Simulation summary

At the HSE06 level, YMn7O12 (space group Im-3) shows a max. abs. magnetic moment per Mn atom (within atomic spheres) of 3.50 Bohr magnetons. According to r2SCAN shifted to the HSE06 gap, potassium neptunium oxide (K₄NpO₅) (space group #2) has a principal refractive index at 589 nm (34° from a) of 1.76, a refractive index at 29° from [001] at a wavelength of 589 nm of 1.82 and a refractive index at 589 nm for light polarized at 43° to b of 1.82.